formula; symmetry; functional; remark; formation energy referenced to the Pmm2 phases of CdHgZn2P2Br2 and CdHgZn2P2Cl2 [meV per atom]
ordered Cd0.5Hg0.5ZnPBr0.5Cl0.5; Cm, no. 8; HSE03; doubtful: it includes the strain energy of another functional's geometry; 0.846